Computed values

Crystal, Space group, Functional, La₃BiO₃–La₃SbO₃ mixing energy (C2/m endmembers as reference) [meV atom⁻¹]
La6BiSbO6, Cm, r²SCAN, 0.336